Relaxed structures from a DFT study of Co substituting for Al at the Σ3 (111)[1-10] symmetric tilt grain boundary in CsCl-type RuAl

They can include metastable forms and reference structures, such as a clean host or a free molecule. Learned potentials proposed many of the starting structures, and made any amorphous part.

A slab (55 Al, 1 Co and 56 Ru atoms, net moment 4.7 μB), relaxed in r2SCAN with the first 20 atoms held:
112
Lattice="8.4373 0 0 4.2186 7.3069 0 0 0 36.33" pbc="T T F"
Al 2.105 2.441 15.773
Al 6.323 2.441 15.773
Al 4.214 6.095 15.773
Al 8.433 6.095 15.773
Ru 2.105 0.006 16.574
Ru 6.323 0.006 16.574
Ru 4.214 3.659 16.574
Ru 8.433 3.659 16.574
Al 4.214 1.224 17.731
Al 8.433 1.224 17.731
Al 6.323 4.877 17.731
Al 10.542 4.877 17.731
Ru 2.105 0.006 18.892
Ru 6.323 0.006 18.892
Ru 4.214 3.659 18.892
Ru 8.433 3.659 18.892
Al 2.105 2.441 19.678
Al 6.323 2.441 19.678
Al 4.214 6.095 19.678
Al 8.433 6.095 19.678
Ru 6.323 0.007 6.826
Ru 5.038 4.138 6.809
Ru 7.61 4.137 6.808
Ru 6.323 6.367 6.806
Al 4.033 1.329 7.147
Al 8.613 1.33 7.146
Al 10.542 4.668 7.146
Ru 6.324 2.212 7.864
Ru 4.013 6.212 7.864
Ru 8.634 6.212 7.864
Ru 2.104 2.442 8.006
Al 2.105 0.1 8.995
Al 4.132 3.613 8.994
Al 8.514 3.613 8.994
Al 6.323 0.007 9.234
Ru 6.323 4.877 9.333
Ru 4.213 1.224 9.767
Ru 8.433 1.224 9.767
Ru 10.542 4.878 9.767
Al 6.323 2.456 10.616
Al 4.226 6.089 10.616
Al 8.42 6.089 10.616
Al 2.105 2.443 10.653
Ru 4.247 3.678 11.459
Ru 8.399 3.678 11.459
Ru 6.323 7.275 11.459
Ru 6.323 0.006 11.582
Al 4.205 1.228 12.383
Al 8.441 1.229 12.383
Al 6.323 4.877 12.352
Al 10.542 4.867 12.383
Ru 2.105 2.441 13.228
Ru 6.323 2.449 13.236
Ru 4.22 6.091 13.237
Ru 8.426 6.091 13.237
Al 2.105 0.002 13.972
Al 6.323 0.005 14.026
Al 4.217 3.661 13.972
Al 8.43 3.66 13.972
Ru 4.207 1.228 15.112
Ru 8.44 1.228 15.112
Ru 6.324 4.877 15.121
Ru 10.542 4.869 15.112
Ru 6.324 4.877 20.349
Ru 4.212 1.225 20.356
Ru 8.435 1.225 20.356
Ru 10.542 4.875 20.356
Al 2.105 0.006 21.487
Al 6.323 0.005 21.472
Al 4.213 3.658 21.487
Al 8.434 3.658 21.487
Ru 2.105 2.441 22.218
Ru 6.323 2.438 22.213
Ru 4.211 6.096 22.213
Ru 8.436 6.096 22.213
Al 6.323 4.877 23.042
Al 4.212 1.225 23.086
Al 8.435 1.225 23.086
Al 10.542 4.874 23.086
Ru 2.105 0.004 23.989
Ru 6.323 0.005 23.963
Ru 4.216 3.66 23.99
Ru 8.431 3.66 23.99
Al 2.105 2.442 24.822
Al 6.323 2.424 24.814
Al 4.2 6.103 24.813
Al 8.447 6.103 24.813
Ru 6.323 4.876 25.618
Ru 4.206 1.227 25.705
Ru 8.441 1.227 25.705
Ru 10.542 4.868 25.704
Al 6.323 0.004 26.52
Al 2.105 0.001 26.587
Al 4.216 3.659 26.587
Al 8.43 3.659 26.587
Ru 2.105 2.44 27.435
Ru 6.323 2.423 27.393
Ru 4.2 6.101 27.394
Ru 8.447 6.101 27.394
Al 6.323 4.875 28.063
Al 4.189 1.237 28.289
Al 8.458 1.237 28.289
Al 10.542 4.847 28.288
Ru 6.323 0.004 29.078
Ru 4.285 3.699 29.214
Ru 8.362 3.699 29.214
Ru 6.323 7.227 29.213
Al 6.323 2.343 29.923
Al 2.105 2.437 29.88
Al 4.13 6.14 29.924
Al 8.517 6.14 29.924
Co 6.323 4.875 30.452

A slab (56 Al and 56 Ru atoms, net moment 2.6 μB), relaxed in r2SCAN with the first 20 atoms held:
112
Lattice="8.4373 0 0 4.2186 7.3069 0 0 0 36.33" pbc="T T F"
Al 2.105 2.441 15.773
Al 6.323 2.441 15.773
Al 4.214 6.095 15.773
Al 8.433 6.095 15.773
Ru 2.105 0.006 16.574
Ru 6.323 0.006 16.574
Ru 4.214 3.659 16.574
Ru 8.433 3.659 16.574
Al 4.214 1.224 17.731
Al 8.433 1.224 17.731
Al 6.323 4.877 17.731
Al 10.542 4.877 17.731
Ru 2.105 0.006 18.892
Ru 6.323 0.006 18.892
Ru 4.214 3.659 18.892
Ru 8.433 3.659 18.892
Al 2.105 2.441 19.678
Al 6.323 2.441 19.678
Al 4.214 6.095 19.678
Al 8.433 6.095 19.678
Ru 6.323 0.007 6.824
Ru 5.038 4.137 6.809
Ru 7.608 4.137 6.809
Ru 6.323 6.365 6.807
Al 4.034 1.329 7.147
Al 8.613 1.329 7.147
Al 10.542 4.669 7.147
Ru 6.323 2.211 7.864
Ru 4.013 6.212 7.865
Ru 8.633 6.211 7.864
Ru 2.104 2.442 8.007
Al 2.105 0.1 8.995
Al 4.132 3.613 8.995
Al 8.514 3.613 8.995
Al 6.323 0.007 9.234
Ru 6.323 4.877 9.331
Ru 4.213 1.224 9.768
Ru 8.433 1.224 9.768
Ru 10.542 4.877 9.768
Al 6.323 2.457 10.615
Al 4.227 6.088 10.615
Al 8.419 6.088 10.615
Al 2.105 2.442 10.654
Ru 4.247 3.678 11.46
Ru 8.4 3.678 11.459
Ru 6.323 7.275 11.46
Ru 6.323 0.006 11.582
Al 4.205 1.229 12.383
Al 8.442 1.229 12.383
Al 6.323 4.877 12.35
Al 10.542 4.867 12.383
Ru 2.105 2.441 13.229
Ru 6.323 2.449 13.236
Ru 4.22 6.091 13.237
Ru 8.426 6.091 13.237
Al 2.105 0.002 13.972
Al 6.323 0.005 14.026
Al 4.217 3.66 13.972
Al 8.43 3.66 13.972
Ru 4.207 1.227 15.112
Ru 8.44 1.228 15.113
Ru 6.324 4.877 15.12
Ru 10.542 4.869 15.113
Ru 6.324 4.877 20.35
Ru 4.212 1.225 20.358
Ru 8.435 1.226 20.357
Ru 10.542 4.874 20.357
Al 2.105 0.006 21.488
Al 6.324 0.005 21.471
Al 4.213 3.658 21.488
Al 8.434 3.658 21.488
Ru 2.105 2.44 22.218
Ru 6.323 2.438 22.214
Ru 4.211 6.096 22.214
Ru 8.436 6.096 22.214
Al 6.323 4.877 23.034
Al 4.212 1.224 23.085
Al 8.435 1.224 23.085
Al 10.542 4.873 23.084
Ru 2.105 0.001 23.992
Ru 6.323 0.004 23.961
Ru 4.218 3.661 23.993
Ru 8.429 3.661 23.993
Al 2.105 2.44 24.816
Al 6.323 2.421 24.818
Al 4.198 6.104 24.817
Al 8.449 6.104 24.818
Ru 6.323 4.876 25.606
Ru 4.205 1.228 25.699
Ru 8.441 1.228 25.699
Ru 10.542 4.866 25.698
Al 6.323 0.004 26.51
Al 2.105 0.001 26.593
Al 4.218 3.66 26.595
Al 8.429 3.66 26.595
Ru 2.105 2.44 27.417
Ru 6.323 2.431 27.4
Ru 4.207 6.098 27.402
Ru 8.44 6.098 27.402
Al 6.323 4.875 28.049
Al 4.184 1.24 28.283
Al 8.463 1.24 28.283
Al 10.542 4.841 28.284
Ru 6.323 0.005 29.053
Ru 4.277 3.695 29.248
Ru 8.37 3.695 29.248
Ru 6.323 7.237 29.246
Al 6.323 2.334 29.913
Al 2.105 2.441 29.882
Al 4.12 6.147 29.916
Al 8.527 6.147 29.916
Al 6.323 4.876 30.617
